First-principles data

When a Sc_Y× center in YScGe₂ (Pmc2₁, No. 26) (32-atom cell, chemical potentials of the pure elements) is calculated with HSE06 hybrid DFT (remark: doubtful: it includes the strain energy of another functional's geometry), the formation enthalpy is 0.20 eV.
We ran r2SCAN meta-GGA on a neutral Mg vacancy (site 1 of 7) in Mg14NiSn (Amm2) (32-atom cell, from the pure elements) and found that its formation enthalpy is 0.88 eV.
We ran r2SCAN+rVV10 on a neutral Ta vacancy in K3ZrTa2O9 (P-3m1) (30-atom cell, from the pure elements) (remark: doubtful: it includes the strain energy of another functional's geometry) and found that its formation enthalpy is 20.43 eV.
When a Vac_Sc× center (site 1 of 2) in Y₂Sc₄InN₇ (C2/m, No. 12) (42-atom cell, chemical potentials of the pure elements) is calculated with BEEF-vdW (remark: doubtful: it includes the strain energy of another functional's geometry), the formation enthalpy is 8.89 eV.
When a Vac_Zn× center (11-fold site) in Ir₂AuZn₄ (Cmmm, No. 65) (28-atom cell, chemical potentials of the pure elements) is calculated with HSE06 hybrid DFT (remark: doubtful: it includes the strain energy of another functional's geometry), the formation enthalpy is 2.48 eV.
When a neutral N interstitial in WGeAs (C2/m) (36-atom cell, from the pure elements) is calculated with r2SCAN meta-GGA, the formation enthalpy is 1.53 eV.
We ran HSE06 hybrid DFT on a neutral Ti-on-Si antisite in TiPtSi (P63mc) (36-atom cell, from the pure elements) (remark: doubtful: it includes the strain energy of another functional's geometry) and found that its formation enthalpy is 2.09 eV.
We ran r2SCAN meta-GGA on a neutral Na vacancy in CsNa2Bi (Pmmn) (32-atom cell, from the pure elements) and found that its formation enthalpy is 1.24 eV.
When a Vac_P× center in SrCaPI (R3m, No. 160) (28-atom cell, chemical potentials of the pure elements) is calculated with MS1 (remark: doubtful: it includes the strain energy of another functional's geometry), the formation enthalpy is 4.20 eV.
When a Vac_Fe× center (site 2 of 4) in MgTa₃Fe₈ (Cm, No. 8) (36-atom cell, chemical potentials of the pure elements) is calculated with DFT (PBEsol) (remark: doubtful: it relaxed to a cell whose proportions differ from the given one's by over 8%), the formation enthalpy is 2.19 eV.
When a Vac_Au× center (site 2 of 3) in Au₅Ag (P4/mmm, No. 123) (24-atom cell, Ag-rich growth conditions) is calculated with r2SCAN meta-GGA, the formation enthalpy is 0.42 eV.
When a Vac_Mg× center in MgSc₂RuC (P4/mmm, No. 123) (30-atom cell, chemical potentials of the pure elements) is calculated with r2SCAN meta-GGA, the formation enthalpy is 1.31 eV.
When a neutral Pt-on-Ge antisite in CaPt4Ge2 (P42/mnm) (28-atom cell, from the pure elements) is calculated with r2SCAN meta-GGA, the formation enthalpy is 1.22 eV.
When a neutral Al interstitial in AlF3 (Pm-3m) (64-atom cell, Al-rich) is calculated with HSE06 hybrid DFT (remark: doubtful: it includes the strain energy of another functional's geometry), the formation enthalpy is 7.89 eV.
We ran PET-OMat-S (machine-learned potential) on a Ni_Cu× center in Co₄NiCu₃ (R3̄m, No. 166) (32-atom cell, chemical potentials of the pure elements) and found that its formation enthalpy is -0.21 eV.
When a Vac_In× center (site 1 of 2) in NaIn₂BiI₆ (R3, No. 146) (30-atom cell, chemical potentials of the pure elements) is calculated with DFT-LDA (remark: doubtful: it includes the strain energy of another functional's geometry), the formation enthalpy is 1.63 eV.
When a Vac_Ga× center (site 1 of 3) in Ba₂Zn₃Ga₄Sn (P4̄m2, No. 115) (30-atom cell, chemical potentials of the pure elements) is calculated with r2SCAN meta-GGA, the formation enthalpy is 0.99 eV.
We ran r2SCAN meta-GGA on a neutral Pt vacancy in Hf2Pt3Ni3 (P63/mmc) (48-atom cell, from the pure elements) and found that its formation enthalpy is 2.50 eV.
We ran HSE06 hybrid DFT on a Vac_Ni× center in Ni₂PO₅ (Fddd, No. 70) (32-atom cell, chemical potentials of the pure elements) (remark: doubtful: it includes the strain energy of another functional's geometry) and found that its formation enthalpy is 6.27 eV.
When a Vac_Mg× center (site 1 of 3) in Mg₉LaY₂ (C2/m, No. 12) (36-atom cell, chemical potentials of the pure elements) is calculated with optB88-vdW (remark: doubtful: it includes the strain energy of another functional's geometry), the formation enthalpy is 1.30 eV.
We ran DFT-LDA on a Vac_S× center (next to 1 Ni) in a sheet of NiTa₂S₆ (27-atom cell, chemical potentials of the pure elements) (remark: doubtful: it includes the strain energy of another functional's geometry) and found that its formation enthalpy is 2.69 eV.
When a Vac_Te× center in LiLuTe₂ (P3̄m1, No. 164) (36-atom cell, chemical potentials of the pure elements) is calculated with HSE06 hybrid DFT (remark: doubtful: it includes the strain energy of another functional's geometry), the formation enthalpy is 4.41 eV.
We ran r2SCAN+rVV10 on a neutral Ni vacancy (site 2 of 2) in CuNi2TeO6 (R3) (40-atom cell, from the pure elements) (remark: doubtful: the run may have ended in a false, metastable or unconverged electronic or spin state) and found that its formation enthalpy is 2.72 eV.
We ran DFT (PBEsol) on a Si_Ga× center in SrCaGaSi (Amm2, No. 38) (28-atom cell, chemical potentials of the pure elements) and found that its formation enthalpy is -0.14 eV.